Compound; Space group; Method; Remark; Highest optical phonon frequency at Γ [cm^-1]
ZrMo3CN; Imm2, orthorhombic; SevenNet-0 (machine-learned potential); without LO-TO splitting; 602